K<sub>2</sub>CuCr<sub>2</sub>O<sub>8</sub>·2H<sub>2</sub>O in P-1, no. 2 by r2SCAN => formation energy -1.6 eV/atom
La<sub>2</sub>AgCuO<sub>2</sub>Se<sub>2</sub> in P-4m2, no. 115 by r2SCAN => formation energy -2.2 eV/atom